Simulation summary

## the reaction CHCCH* → CHC* + CH* on Si-terminated IrSi(011) (axes b < a < c)
RPBE//rev-vdW-DF2 results
remark: not checked against measurements
ΔrE for separately adsorbed species: 0.95 eV

## clean Si(001)-(2×1), reaction AsH2C(CH3)3(g) → AsHC(CH3)3* + H* (dissociative adsorption) at neighbouring atoms of two dimers in one row (bare Ge and bare Ge), 2.36 nm² surface cell
HSE06-D3(BJ)//r²SCAN+rVV10 results
remark: not checked against measurements; the path was followed in a higher electronic state
reaction energy ΔE, separated reactants → product: -1.96 eV

## reaction cyclo[CCHCHCHCH]* → CHCHCHCHC* on Si-terminated TiSi(210) (axes b < c < a)
rev-vdW-DF2 results
remark: not checked against measurements
ΔrE for separately adsorbed species: 0.34 eV

## decomposition of the HF adsorbate to F and H adatoms on silicon-terminated CoSi₂(111)
r²SCAN+rVV10//rev-vdW-DF2 results
remark: not checked against measurements
ΔrE for separately adsorbed species: -1.48 eV

## Ru (0001), bare, reaction SiMe2Cl2 → C2H5Cl2Si* + H* (by C-H scission; SiMe2Cl2 = dichlorodimethylsilane), 1.01 nm² supercell
RPBE//r²SCAN+rVV10 results
remark: not checked against measurements
E(adsorbed products) − E(separated reactants), with the surface annealed: 0.49 eV

## dissociation of adsorbed CH into C and H adatoms on the Si-terminated Mo₃Si(110) surface
optB88-vdW//rev-vdW-DF2 results
remark: not checked against measurements
ΔrE for separately adsorbed species: 1.10 eV

## methylated amorphous SiO2 (a model of SiOCH), with 2.8 Si-CH3 and 1.4 OH per nm², reaction O-H* + Mo(PhEt)2 → O-Mo(PhEt)(PhEt·H)* (Mo(PhEt)2 = bis(ethylbenzene)molybdenum), 1.45 nm² cell
optB88-vdW//r²SCAN+rVV10 results
remark: not checked against measurements; one patch of a glass that a learned potential made; the slab may have a lower form
ΔE_rxn (separated reactants → adsorbed products): -0.89 eV

## dissociation of adsorbed Mo(NH₃)F₃ into adsorbed Mo(NH₂)F₃ and H on Mo/N-terminated β-Mo₂N(001)
optB88-vdW//rev-vdW-DF2 results
remark: this method puts whole depositions too far uphill
ΔrE for separately adsorbed species: -0.96 eV

## (2×1) Si(100) with H on every dimer atom, one each, etch step F2(g) → F (on a further Si and a further Si) + F (on its neighbour Si), with the surface's Si-Si parted (the first reaction of F2 near the Ge-Si back bond of (*Si)2(*SiH)GeH; Ge in place of the reacting Si atom), 1.18 nm² surface cell
r²SCAN+rVV10 results
remark: not checked against measurements
ΔE_rxn (separated reactants → product): -5.61 eV

## amorphous Si₃N₄ with 4.3 NH₂ and 4.3 NH per 100 Å² of surface, reaction [C6H5S]* + Mo(CO)6 → [C6H5S]Mo(CO)5* + CO at a full inhibitor layer of benzenethiol (bound by PhSH + NH2* → C6H5S* + NH3; 3.4 per nm²), less one molecule per cell,, 1.16 nm² supercell
rev-vdW-DF2//r²SCAN+rVV10 results
remark: not checked against measurements; its edge-sharing tetrahedra may be unusually reactive; one patch of a glass that a learned potential made; the slab has a lower form
ΔE_rxn (separated reactants → adsorbed products): 1.49 eV
E(separated products) − E(separated reactants): 1.50 eV

## reaction cyclo[CCCHCHCH]* → CCHCHCHC* on Si-terminated C49-TiSi2(021) (axes a < c < b)
rev-vdW-DF2 results
remark: not checked against measurements
ΔrE for separately adsorbed species: 0.38 eV

## reaction Ir(MeCp)(cod)* + O* → Ir(cyclo[CCH2CH2CHCHCH2CH2CH])(MeCp)* + OH* on Ir(211), cod: 1,5-cyclooctadiene
rev-vdW-DF2 results
remark: this method puts whole depositions too far uphill
ΔrE for separately adsorbed species: -1.15 eV

## CH₃NCH* → CH₃NC* + H* on Co/Si-terminated CoSi(100)
optB88-vdW//rev-vdW-DF2 results
remark: not checked against measurements
ΔrE for separately adsorbed species: 0.32 eV

## bare Pt(111), reaction Mo(cht)(CO)3 → C10H7MoO3* + H* (by C-H scission; Mo(cht)(CO)3 = tricarbonyl(cycloheptatriene)molybdenum), 1.07 nm² cell
r²SCAN+rVV10 results
remark: not checked against measurements; its electronic state is in doubt
ΔE_rxn (separated reactants → adsorbed products): -3.84 eV

## Cu(100), with half a layer of Cl in fourfold hollows (c(2×2)), reaction SiMe3(NMe2) → C5H14NSi* + H* (by C-H scission, with the H going to the surface's Cl; SiMe3(NMe2) = (dimethylamino)trimethylsilane), 1.01 nm² supercell
optB88-vdW//r²SCAN+rVV10 results
remark: not checked against measurements
E(adsorbed products) − E(separated reactants), with the surface annealed: 0.36 eV

## the reaction SiHI3* → SiHI2* + I* on Si-terminated ZrSi2(021) (axes c < a < b)
r²SCAN+rVV10//rev-vdW-DF2 results
remark: not checked against measurements
ΔrE for separately adsorbed species: -2.04 eV